Computed values

Hf2GaAl3 (space group R-3m), Sc substituting for Hf, 1 in 8 | r2SCAN meta-GGA | substitution energy -0.2 eV
RhMg2Sr (space group #63) | PET-OMAD-S (machine-learned potential) | polycrystalline shear modulus in the Voigt-Reuss-Hill approximation 24.25 GPa | aggregate Young's modulus Y (VRH) 60.77 GPa | Poisson's ratio νH in the Hill approximation 0.253 | polycrystalline longitudinal elastic wave velocity vl 4.188 km/s | isotropic aggregate VS 2.408 km/s | Debye temperature from elastic constants 277.0 K
Cd3Zn3S2TeSe3 (space group Pm) | PET-OMAD-S (machine-learned potential) | bulk modulus K 56 GPa
AuNi2Pt3 (space group #123) | MACE-MPA-0 (machine-learned potential) | average volume per atom 15 Å^3/atom